First-principles data

Hf<sub>2</sub>Mo<sub>2</sub>CN (Cmmm) | DFT (PBEsol) | ΔE<sub>f</sub>: -0.7 eV per atom
Co<sub>5</sub>AuSn<sub>2</sub> (Amm2) | PET-OMat-S (machine-learned potential) | ΔE<sub>f</sub>: 0.1 eV per atom
VWC2 (Pmm2) | DFT (r2SCAN) | ΔE<sub>f</sub>: -0.2 eV per atom
ZnSn<sub>5</sub>O<sub>6</sub> (Cm) | MACE-MPA-0+D3(BJ) (machine-learned potential) | ΔE<sub>f</sub>: -1.4 eV per atom
rock-salt NaF (Fm-3m) | PET-MAD-S 1.6 (machine-learned potential) | ΔE<sub>f</sub>: -3.0 eV per atom; vs lab value: formation enthalpy -136 kcal/mol (from solid metal and gaseous halogen)
ordered PtNiGe<sub>0.5</sub>Si<sub>1.5</sub> (Pm) | DFT (r2SCAN) (remark: doubtful: it includes the strain energy of another functional's geometry) | ΔE<sub>f</sub>: -0.5 eV per atom
LiNbS<sub>3</sub> (R3c) | DFT (r2SCAN) (remark: doubtful: it includes the strain energy of another functional's geometry) | ΔE<sub>f</sub>: -1.1 eV per atom
ZrSiO<sub>4</sub> (C2) | MACE-MPA-0 (machine-learned potential) | ΔE<sub>f</sub>: -3.1 eV per atom; vs lab value: ZrSiO4 (zircon, I41/amd): formation enthalpy -2033.4 kJ/mol (298 K)
FeCr<sub>2</sub>CSn (P4/mmm) | MACE-MPA-0 (machine-learned potential) | ΔE<sub>f</sub>: 0.0 eV per atom
ScGe2TaO6 (Fm-3m) | TPSS | ΔE<sub>f</sub>: -2.0 eV per atom
HfZr4O10 (R-3m) | DFT (PBEsol) (remark: doubtful: it includes the strain energy of another functional's geometry) | ΔE<sub>f</sub>: -3.5 eV per atom
NbSc2NaO6 (P4mm, tetragonal) | SevenNet-l3i5 (machine-learned potential) | ΔE<sub>f</sub>: -2.7 eV per atom
SrHf<sub>7</sub> (Pmm2) | SevenNet-0 (machine-learned potential) (remark: doubtful: it relaxed to a cell whose proportions differ from the given one's by over 8%) | ΔE<sub>f</sub>: 0.3 eV per atom
YZn<sub>3</sub>C<sub>2</sub> (P6/mmm) | DFT (PBEsol) | ΔE<sub>f</sub>: 0.6 eV per atom
GaAlB2N4 (P3m1) | rev-vdW-DF2 | ΔE<sub>f</sub>: -0.3 eV per atom
In<sub>2</sub>GeHfO<sub>7</sub> (Cm) | MACE-MPA-0+D3(BJ) (machine-learned potential) | ΔE<sub>f</sub>: -2.3 eV per atom
TaNbP2 (R-3m) | TPSS (remark: doubtful: it includes the strain energy of another functional's geometry) | ΔE<sub>f</sub>: -0.5 eV per atom
Pb<sub>2</sub>ZrSnO<sub>6</sub> (P4/mmm) | DFT (PBE) (remark: doubtful: it includes the strain energy of another functional's geometry) | ΔE<sub>f</sub>: -1.9 eV per atom
KYTi<sub>2</sub>O<sub>6</sub> (Amm2) | DFT (PBE) | ΔE<sub>f</sub>: -3.0 eV per atom
ZrW<sub>2</sub>MoN<sub>4</sub> (P3m1) | LAK (remark: doubtful: it includes the strain energy of another functional's geometry) | ΔE<sub>f</sub>: -0.5 eV per atom
GeTiO3 (Pm-3m) | r2SCAN+rVV10 | ΔE<sub>f</sub>: -2.2 eV per atom
WSSe (P-6m2), P-6m2 atomic arrangement with 7% mixed pairs | DFT (r2SCAN) (remark: doubtful: it includes the strain energy of another functional's geometry) | ΔE<sub>f</sub>: -0.7 eV per atom
WSnSe<sub>4</sub> (Pmn2<sub>1</sub>) | DFT-LDA (remark: doubtful: it includes the strain energy of another functional's geometry) | ΔE<sub>f</sub>: -0.3 eV per atom
RuAg (R-3m) | MACE-MPA-0 (machine-learned potential) | ΔE<sub>f</sub>: 0.5 eV per atom